Simulation summary

According to r²SCAN, a Ga atom (with a share of the trapped electrons; neighbours O at 1.84, 1.91 and 1.91 Å; nearest metal In at 2.64 Å; 1.71 Å from the defect) at an O vacancy holding one H (charge -1; as H on metal; the missing O was bonded to 1 In, 1 Ga and 1 Zn; nearest metals In at 1.6 Å, Ga at 1.7 Å, Zn at 2.5 Å, Zn at 2.7 Å and Ga at 3.7 Å) in amorphous InGaZnO4 (remark: not checked against measurements; a learned potential made the glass; metals trap two of the electrons, and in HSE06 such forms are almost never as stable as charge +1; without the cell's charged background, about 0.2 eV higher per unit of positive charge; with the core hole its sign may differ) has a Ga 1s binding energy shift in the initial-state approximation, relative to the Ga mean in the pristine film of 0.35 eV and a Ga 1s BE shift (initial state only, same atom, defective minus pristine) of 0.27 eV.